Calculated properties

When tetragonal Pb4SeTe3 [P4/mmm, tetragonal] ((110) in-plane biaxial strain of -3%) is calculated with r²SCAN+rVV10, the energy relative to the unstrained cell is 28.50 meV/atom and the mean in-plane stress, positive in tension is -4.982 GPa.
We ran r²SCAN+rVV10 on zincblende GaSb ((111) in-plane biaxial strain of -1.2%) and found that its energy relative to the unstrained cell is 3.092 meV/atom and its mean in-plane stress, positive in tension is -1.532 GPa.
We ran Stillinger-Weber (force field) on rhombohedral Hg4Zn3Se2Te5 [R3m, rhombohedral] (ε_biax = +2.4% in the (11-20) plane, all other strains zero) and found that its energy relative to the unstrained cell is 11.83 meV/atom and its mean in-plane stress, positive in tension is 2.582 GPa.
When tetragonal LiHg2BSe4 [I-4, tetragonal] ((001) in-plane biaxial strain of +1.5%) is calculated with DFT-r2SCAN, the energy relative to the unstrained cell is 2.052 meV/atom and the mean in-plane stress, positive in tension is 0.930 GPa.
We ran DFT-PBEsol on rhombohedral Cd3Zn2Se2Te3 [R3m, rhombohedral] ((0001) in-plane biaxial strain of +1.5%) and found that its energy relative to the unstrained cell is 3.508 meV/atom and its mean in-plane stress, positive in tension is 1.266 GPa.
When rhombohedral MgCdO2 [R3m, rhombohedral] ((0001) in-plane biaxial strain of +1.2%) is calculated with PET-OMat-S (machine-learned potential), the energy relative to the unstrained cell is 2.164 meV/atom and the mean in-plane stress, positive in tension is 1.923 GPa.
We ran DFT-r2SCAN on monoclinic BaNb2O6 [C2/m, monoclinic] (uniaxial [001] strain of -0.8%) and found that its energy relative to the unstrained cell is 0.417 meV/atom and its uniaxial stress, positive in tension is -1.077 GPa.
When tetragonal Sr2Ca2SbBiO [I4mm, tetragonal] (uniaxial strain ∥ [001]: +2%, transverse dimensions constant) is calculated with BLYP, the energy relative to the unstrained cell is 1.968 meV/atom and the uniaxial stress, positive in tension is 1.068 GPa.